Simulation summary

Compound & Space group & Case & Method & Theoretical bandgap [eV] \\
\hline
ScCoSi & Pnma & uniaxial strain ∥ [100]: -0.75% & PBEsol & 0.0 \\